CsCl-type InRh (space group No. 221) was studied in HSE03, where its calculated band gap E_g equals 0.00 eV.
hexagonal Ni3Ti4 (space group No. 191) was studied in EAM (force field), where its C44 equals 24.87 GPa, its polycrystalline Poisson's ratio ν (Hill average) equals 0.332, its polycrystalline longitudinal sound velocity equals 5.651 km/s, its aggregate shear-wave velocity V_S equals 2.832 km/s and its elastic-constant Debye temperature T_D equals 387.5 K.
Within PBEsol+U, CuAgB2S4 (space group I-4) (+2.4% biaxial strain in the (100) plane) is found to have a calculated E_g (direct) of 2.139 eV.
Within MACE-MPA-0 (machine-learned potential), KInGe (space group P-6m2) (remark: without LO-TO splitting) is found to have a maximum zone-center phonon frequency (no LO-TO splitting) of 194 cm-1.